Simulation summary

crystal, case, theory, remark, initial-state In 1s binding-energy shift (relative to its element's mean in the defect-free film) [eV], initial-state In 1s binding-energy shift (relative to the same atom without the defect) [eV]
amorphous InGaZnO₄ generated with a cooling rate of 3 K/ps, "In atom (with a share of the trapped electrons; neighbours O at 2.21, 2.26, 2.39, 2.40 and 2.40 Å; nearest metal Ga at 3.07 Å; 1.78 Å from the defect) at an O vacancy (charge 0; the missing O was bonded to 3 In and 1 Zn; nearest metals Zn at 1.7 Å, In at 1.8 Å, In at 2.6 Å, In at 3.1 Å and In at 3.3 Å)", r²SCAN, not checked against measurements; a learned potential made the glass; with the core hole its sign may differ, 0.13, 0.09